Calculated properties

At the CCSD(T)//ωB97X-D3(BJ) level, gaseous Zr(OEt)2 (name: diethoxozirconium) (remark: not checked against measurements) shows an anion vertical detachment energy of 0.84 eV.

At the CCSD(T)//ωB97X-D3(BJ) level, gaseous TiF4(NH3) (name: amminetetrafluorotitanium) (remark: not checked against measurements; a large triples correction) shows an anion vertical detachment energy of 2.04 eV.